Computed values

Compound; System; Theory; Remark; ΔEB(Si 2p) relative to the same atom in the defect-free system [eV]
SiO2-covered Si(110); "Si atom (bonded to 4 Si at 2.35 to 2.37 Å; 3.3 Å from the defect's centre; 4.6 Å into the Si from the interface) at interstitial H (charge +1; 1.4 Å into the Si from the interface) in a stack"; HSE06 ΔSCF; "atoms' shifts narrowly missed their lab check; one small model of the interface; the frozen core made Si's shifts 12% too large in test molecules"; 0.47